Calculated properties

bare Mo(110), C atom (bonded to 3 H and C) of intact adsorbed BuSH, coverage 0.89 per nm² | r²SCAN ΔSCF on r²SCAN+rVV10 geometries (remark: not checked against measurements; at best metastable, as a reacted form is lower; the hole is probably overscreened in this small cell) | core-level C 1s binding-energy shift (relative to C bonded to 3 H and C in gaseous BuSH, after adding the adsorbate-free surface's work function): -0.98 eV | final-state (screening) part of the C 1s shift (relative to C bonded to 3 H and C in gaseous BuSH, after adding the adsorbate-free surface's work function): -1.67 eV
non-crystalline In-Ga oxide of metal composition In:Ga = 1:1, O atom (bonded to 3 In and 1 Ga; 3.75 Å from the defect) at interstitial H (charge -1; as a hydroxyl; nearest metals Ga at 2.4 Å, In at 2.6 Å, Ga at 2.9 Å, Ga at 3.0 Å and Ga at 3.1 Å) | LAK on r²SCAN geometries (remark: such values missed their lab check; a learned potential made the glass; metals trap two of the electrons, and in HSE06 such forms are almost never as stable as charge +1; includes a lasting rearrangement of the glass) | ¹⁷O C_Q: -2.01 MHz
cubic cobalt monoaluminide (CoAl) (space group Pm3̄m), Fᵢ defect, most stable site, F next to 2 Al and 2 Co, F taken from F2 gas | DFT-r2SCAN (remark: not checked against measurements; run without spin, though r2SCAN would give the crystal moments) | heat of solution without zero-point correction: 1.44 eV | heat of solution with zero-point correction: 1.49 eV
cubic Mo₃Al (space group Pm3̄n), off-center O on Al's site | PBEsol + defect scattering theory (remark: not checked against measurements) | specific residual resistivity (dilute limit): 30.3 μΩ cm per at.%
the gas-phase reaction AsMe2(SMe) → AsMe2 + SMe | a collision-limit estimate on ωB97M-V//PBE0-D3(BJ) (remark: not checked against measurements) | log10 of the upper-bound first-order rate constant (s⁻¹) in the high-pressure limit at 200 °C: -9.6 | log10 of the upper-bound first-order rate constant (s⁻¹) in the high-pressure limit at 300 °C: -4.8 | log10 of the upper-bound first-order rate constant (s⁻¹) in the high-pressure limit at 400 °C: -1.4
bare NiAl(110), Cl atom (bonded to Ta, and to Al of the surface; one of 4 alike) of intact adsorbed TaCl5, coverage 1.08 per nm² | r²SCAN on r²SCAN+rVV10 geometries | Cl Bader charge (ground state): -0.69 e | Bader charge on Cl in the core-hole state, including the charge of the hole: -0.09 e | Bader electron gain ΔN of the adsorbate in response to core ionization (overestimates the transferred charge): 0.64
the reaction cyclo[C(CH2CH3)CH(O)CHCHCHCH]* + O* → cyclo[C(CH2CH2)CH(O)CHCHCHCH]* + OH* on Ru(10-11) | r²SCAN+rVV10//rev-vdW-DF2 (remark: the same calculation in rev-vdW-DF2 missed its lab check) | E_TS − E_IS, with the reactants adsorbed separately as the initial state: 1.39 eV
hydrolytic Si–N scission by liquid H2O in a Si(NH₂)₂F-NH₂ cluster representing silicon nitride, 3 further explicit waters, in pure water, associative path | ωB97M-V/SMD//B3LYP-D4 (remark: this method missed its lab check; ωB97M-V's Si-N barriers are far below those from measured etch rates) | gas-phase electronic component of the free-energy barrier at 25 °C: 6.4 kJ/mol | solvation contribution to the Gibbs free energy of activation (implicit solvent, 25 °C): 4.1 kJ/mol | ZPE contribution to ΔG‡ at 25 °C: 5.3 kJ/mol | thermal enthalpy contribution to ΔG‡ at 25 °C: -9.0 kJ/mol | entropy correction (-TΔS) to the Gibbs activation energy at 25 °C: 60.6 kJ/mol